DFT results

Calculations on alpha-SrUO<sub>4</sub> with GGA-PBEsol yield a harmonic mean of the directional hole effective masses of 1.370 m₀.
Calculations on SnPd in Pnma with GGA-PBEsol yield a bulk modulus B<sub>0</sub> of 118 GPa.